Calculated properties

DFT-PBEsol run on clean (110) surface of tungsten, band of the rock of CH3 bonded to C (4 modes per cell) at the reacting site after the step Ru(dmbd)(CO)3 → Ru(dmbd)(CO)2* + CO* (dmbd = 2,3-dimethylbutadiene), 1.1 nm² cell (remark: such values missed their lab check in r2SCAN+rVV10; the product may have lower forms) finished: harmonic vibrational frequency (intensity-weighted average) = 978 cm^-1
PBEsol ΔSCF on r2SCAN+rVV10 geometries run on bare amorphous InGaZnO4, Si atom (in a molecule with no bond to the surface; bonded to 4 C) of intact adsorbed SiMe4, coverage 0.86 per nm² (remark: its lab check passed, but had no case like this; one small patch, and a learned potential made the glass) finished: Si 2p3/2 core ionization energy (relative to the vacuum level of the surface with no adsorbate, calibrated using one experimental peak) = 106.11 eV
HSE06 on r2SCAN+rVV10 geometries run on sphalerite-structure AlN:(Mg,Ge) with 4.17 at.% Mg and 4.17 at.% Ge relative to all cations, stress-free, one quasi-random Al44Mg2Ge2N48 cell (remark: this method missed its lab check) finished: calculated E_gap (counting any defect levels) = 3.58 eV
DD-PBE0 on HSE06 geometries run on o-hafnium oxide (space group Pca21), oxygen vacancy defect neighboring fluorine substituting for oxygen, charge 0, spin 1/2, on the O site with 3 Hf at a mean 2.10 Å and the O site with 4 Hf at a mean 2.18 Å, about C1 symmetry, nucleus: Hf with 6 O at 2.09 to 2.23 Å, 3.33 Å from the atom with the most spin (remark: hardly checked against measurements for such a metal; the electron may be partly the host's own; the orbital term is left out, and may be large; the isotropic part lacks core polarization) finished: ¹⁷⁷Hf isotropic hyperfine parameter a_iso = -18.1 MHz, dipolar ¹⁷⁷Hf hyperfine coupling constant T (A∥ = a_iso + 2T) = 4.82 MHz
HISS run on oxygen vacancy near the Al2O3/GaN(0001) interface, 1.1 Å into the amorphous Al2O3 from interface 2, the N face, (000-1), of GaN against Al2O3 (remark: one site in one model; a nearby site is lower; a lower state of another sort isn't counted; a lower structure may be missing; the same calculation in HSE06 missed its lab check) finished: energy of the +2/+1 transition level relative to the valence-band edge of GaN = 1.68 eV
a mean-field microkinetic model on optB88-vdW//rev-vdW-DF2 (worse than guessing on published processes) run on thermal ALD of Rh on Rh(111) from [RhCl(PF3)2]2, then (CH3)2NNH2, doses: 10 Pa for 2 s then 100 Pa for 10 s, with 5 s purges (remark: this model missed its lab check; self-limited growth, with solid Rh2P favoured; not yet steady) finished: net Rh deposition per ALD cycle at 300 °C = 4.2 atoms/nm²
r2SCAN+rVV10 run on wurtzite AlN(0001) thin-film capacitor with its top and bottom W(110) electrodes shorted together, 8 cation planes thick, bcc W strained to fit the film, abrupt single-domain model, polarized from bottom to top, with one N vacancy in the layer of cation plane 7 from the bottom, one per 42 Å², neutral cell, planes counted from the interface that the polarization points away from (remark: not checked against measurements) finished: out-of-plane polar off-centering of cations relative to anions in cation plane 8 = 0.71 Å
CCSD(T)//ωB97X-D3(BJ) run on gas-phase dissociative electron attachment e⁻ + SiCl2(NHtBu) → SiCl2⁻ + NHtBu (remark: not checked against measurements) finished: 0 K thermochemical threshold energy = 1.39 eV
DFT-HSE06 run on 4H-silicon carbide, beryllium substituting for silicon, 4H polytype, charge -1, spin 1/2, on the hexagonal site of Si, about Cs symmetry, nucleus: C with 3 Si at 1.85 to 1.86 Å, with the most spin finished: isotropic ¹³C hyperfine coupling constant = 74.2 MHz, dipolar ¹³C hyperfine coupling constant T (A∥ = a_iso + 2T) = 52.6 MHz, Voronoi spin population of the atom = 0.576 electrons, s-projected spin magnetization within the atom's PAW sphere = 0.021 electrons, N_p↑ − N_p↓ in the atom's PAW sphere = 0.298 electrons
DFT-r2SCAN run on silica(0001) (space group P3121), α-quartz structure, 16.2 Å slab, cut between atomic planes 0.54 Å apart, with O outermost on both sides, reconstructed in a cell of 4.91 × 8.51 Å, for the O atom 0.32 Å below the outermost atom (remark: the slab may have begun to change phase, so it may depend on the thickness; the clean faces are a reconstruction, which may need heat to form; may depend on the slab's thickness) finished: Bader effective charge Q = -1.63 e, nearest O–Si separation = 1.609 Å
LAK on r2SCAN geometries run on amorphous phase of In-Ga-Zn-O with 1:2:1 cation stoichiometry, Ga atom (bonded to 5 O; 3.89 Å from the defect) at an O vacancy (charge +2; the missing O was bonded to 2 Ga and 1 Zn; nearest metals Ga at 1.9 Å, Zn at 2.3 Å, Ga at 2.6 Å, Zn at 3.2 Å and Zn at 3.2 Å) (remark: such values missed their lab check; a learned potential made the glass) finished: ⁷¹Ga quadrupolar coupling constant C_Q = 11.7 MHz
DFT-HSE06 run on Cl_O in amorphous In-Ga-Zn-O (In:Ga:Zn = 5:1:3), at an O site originally bonded to Zn at 2.10 Å, In at 2.10 Å, In at 2.12 Å, In at 2.33 Å, Fermi level at the conduction band minimum, against ½Cl2 and ½O2 (remark: a learned potential made the glass; not checked against measurements; one site in one model; includes a lasting rearrangement of the glass) finished: defect formation energy, q = +1 = 1.18 eV
rev-vdW-DF2 run on clean 2×1-reconstructed Ge(001) surface, band of the Ge-Si stretch of SiH bonded to two Cl and Ge (one mode per cell) at the reacting site after the step SiH2Cl2(g) → SiHCl2* + H* (at the two atoms of one dimer (bare Ge and bare Ge)), 2.6 nm² cell (remark: the product may have lower forms) finished: harmonic vibrational wavenumber ν̃ = 335 cm^-1
DFT-r2SCAN run on C replacing O near the interface of an amorphous SiO2 layer on amorphous InGaZnO4, 5.4 Å into the amorphous InGaZnO4 from interface 1 (remark: one site in one model; the glass itself may hold the carrier; includes a wider rearrangement of the stack; a lower state of another sort isn't counted; an unsure charge correction; its depth differs with its charge; the same calculation in HSE06 missed its lab check) finished: E_t − E_v (+6/+4), a-InGaZnO4 = 1.14 eV
transition-state theory with Eckart tunneling on r2SCAN-D4//ωB97X-D3(BJ) run on gas-phase protolysis Ti(CH3)2Cp2 + CH3OH → Ti(CH3O)(CH3)2Cp + CpH (remark: the same calculation in ωB97M-V missed its lab check on rates; part of the path wasn't followed, so the barrier may be higher) finished: log₁₀ of the rate coefficient in cm³ molecule⁻¹ s⁻¹ at 100 °C in the high-pressure limit = -22.4, log₁₀ of the rate coefficient in cm³ molecule⁻¹ s⁻¹ at 200 °C in the high-pressure limit = -20.8, log₁₀ of the rate coefficient in cm³ molecule⁻¹ s⁻¹ at 300 °C in the high-pressure limit = -19.6, log₁₀ of the rate coefficient in cm³ molecule⁻¹ s⁻¹ at 400 °C in the high-pressure limit = -18.7
rev-vdW-DF2 run on Si3H8* → SiH3SiH2SiH2* + H* over Si-terminated NiSi2(111) in the presence of 5.2 CH2CHCH2 per nm², 1.15 nm² cell (remark: this method missed its lab check on clean surfaces' barriers; the layer has a lower arrangement that the search missed; the surface itself rearranges; the search may have missed a lower arrangement of the layer; the barrier may be too low, as DFT didn't follow the whole path) finished: transition-state energy referenced to the vapor-phase reactant = 1.44 eV